| Compound | Space group | Case | Functional | Remark | Equilibrium activation energy of diffusion by Ti vacancies, from its most stable site (Ti-rich) [eV] | Equilibrium activation energy of diffusion by Ti vacancies, from its most stable site (Si-rich) [eV] |
|---|---|---|---|---|---|---|
| Ti5Si3 | P63/mcm | dissolved Nb, rich limits set by the pure elements or spontaneous vacancies, ignoring other compounds | RPBE on r²SCAN geometries | the same calculation in r2SCAN missed its lab check | 5.49 | 4.29 |